Calculated properties

AM05 predicts that InAl3N2P2 (space group P3m1) has a volume of 16.1 Å³/atom.
r²SCAN gives LaSnN (space group P4/nmm) a volume of 25.9 Å³/atom.
HSE06 predicts that BaGaBO3F2 (space group P6_3/m) has a calculated smallest direct gap of 7.594 eV.
SCAN gives Pt ([001] axis strained by +3%, remaining dimensions unchanged) a density of states within about 0.2 eV of the Fermi level of 1.672 states/eV per atom, a mean Fermi velocity of 4.527 10⁵ m/s, a Drude plasma energy (mean over directions) of 9.041 eV, a Drude plasma energy (in the basal plane) of 9.062 eV, a Drude plasma energy (along c) of 8.999 eV and a resistivity times mean free path, ρλ (mean over directions) of 3.620 10⁻¹⁶ Ω m². In the lab, unstrained Pt (Fm-3m) shows a plasma energy of 5.1 eV and a plasma energy of 6.6 eV (300 K, infrared Drude fit). In the lab, unstrained Pt (fcc, Fm-3m) shows a plasma energy of 5.15 eV (optical).
r²SCAN gives CaLuZn (space group I4mm) (in the CaLaZn lattice) a density of states within about 0.2 eV of the Fermi level of 0.768 states/eV per atom, a mean Fermi velocity of 3.924 10⁵ m/s, a Drude plasma energy (mean over directions) of 3.553 eV, a Drude plasma energy (in the basal plane) of 3.512 eV, a Drude plasma energy (along c) of 3.634 eV and a resistivity times mean free path, ρλ (mean over directions) of 18.35 10⁻¹⁶ Ω m².
PBEsol predicts that Zr2Pd2LiAg (space group Amm2) has a density of states within about 0.4 eV of the Fermi level of 0.567 states/eV per atom and a highest zone-centre vibration of the computed cell of 454.6 cm⁻¹.
MN15-L predicts that Sc2Hf2O5Se2 (space group I4/mmm) has an electron effective mass of 0.66 m_e.
PBEsol0+SOC gives Sr2SnTe3Se (space group Ama2) a volume of 34.6 Å³/atom.
HSE06 gives CsAlSeS (space group Ama2) a calculated band gap of 3.91 eV.
LDA gives CsRbPtH2 (space group R3m) a volume of 27.1 Å³/atom.
r2SCAN+rVV10 predicts that Ba2Au2SnSbGe4 (space group Amm2) has a volume of 24.6 Å³/atom.
HSE06 predicts that CsYS2 (space group R-3m) has a calculated band gap of 3.07 eV.
mBEEF gives BaSrPdMg (space group R3m) (remark: doubtful) a mean Fermi velocity of 3.178 10⁵ m/s.
PBEsol predicts that Sc2TiO (space group Cmmm) (remark: without LO-TO splitting) has a highest zone-center phonon of 529 cm-1.
rMS-RPBEl predicts that Sc2GaC (space group R3m) has a volume of 17.6 Å³/atom.
r²SCAN predicts that MgTeO4 (space group I-4) has a volume of 21.9 Å³/atom.
LDA predicts that AlGaSe4 (space group P1) has a highest zone-centre vibration of the computed cell of 425.9 cm⁻¹ and an energy of mixing from GaSe2 and AlSe2 in the P-1 structure of 1.266 meV/atom.
TM gives Nb4CN3 (space group Pm) a formation energy of -0.83 eV/atom.
PBEsol gives Rb2ThCl4IBr (space group Cm) (remark: doubtful) an electron effective mass of 6.75 m_e.
HSE06 gives Y4GaN5 (space group Immm) a lowest optical phonon at the zone centre (negative if imaginary) of -235.0 cm⁻¹.
TASK gives C2INO (space group P-1) (remark: doubtful) an electron effective mass of 6.33 m_e.
HSE06 predicts that Cu3Rh2Pt (space group P3m1) has a calculated band gap of 0.00 eV.
PET-OMAD-S (machine-learned potential) predicts that AgHg2GaSe4 (space group I-42m) has a volume of 26.5 Å³/atom.
SOGGA11 predicts that Lu2ZrN3 (space group P-3m1) has a density of states within about 0.4 eV of the Fermi level of 0.176 states/eV per atom.